Task: estimate the r2SCAN meta-GGA result for the Ru (10$\bar{1}$2) grain boundary with S at interstitial site 2.
Answer: segregation energy per defect -1.74 eV, boundary energy -0.617 J/m², excess volume 0.768 Å and specific resistance 0.83 fΩ m²

Task: estimate the PET-MAD (a learned potential) result for the Mo Σ3(111) grain boundary with C substituted at the tight site.
Answer: segregation energy per defect -1.31 eV, boundary energy 0.581 J/m² and excess volume 0.415 Å

Q: What does r2SCAN (relaxing) give for a 2-fold supercell of the molybdenum Σ3(112) grain boundary containing an open-site vacancy?
A: The segregation energy per defect is -0.467 eV and the excess volume is 0.486 Å.

Q: What does PET-MAD (a learned potential) give for a Σ9(221) grain boundary in Cu with S for its tight atom, in a 2-fold cell?
A: The segregation energy per defect is 0.149 eV, the boundary energy is 0.938 J/m² and the excess volume is 0.583 Å.

Task: estimate the PET-MAD (a learned potential) result for the Σ17(223) Cu GB with O_i at site 1.
Answer: segregation energy per defect -0.888 eV and excess volume 0.323 Å

Task: estimate the PET-MAD (a learned potential) result for the Ru (31$\bar{4}$0) GB containing a vacancy at its loose site.
Answer: segregation energy per defect -0.0192 eV, boundary energy 2.41 J/m² and excess volume 0.560 Å